Computed values

Compound; Symmetry; Method; Density of states within about 0.4 eV of the Fermi level [states/eV per atom]
Mo3Si4C7; R3m; HSE; 0.251